Within DFT-r2SCAN, Ba2BiMgO6 (Fm-3m) is found to have an interband part of Im ε(ω) at a photon energy of 3 eV of 0.96 and an interband part of Im ε(ω) at a photon energy of 5 eV of 0.46. Co(O2)F2 (P2/c) was studied in r²SCAN+U+rVV10, where its electron effective mass m_e* along the c direction equals 7.5 m_0 and its b-axis electron effective mass equals 16 m_0. Within DFT-r2SCAN, AuAgLaGe₂ (I4̄m2, No. 119) is found to have a DOS(E_F) (with SOC) of 0.26 per eV per atom. ordered Rb₁.₅Na₀.₅CO₃ (P3̄m1, No. 164) was studied in DFT-r2SCAN, where its CBM effective mass equals 0.58 m_0.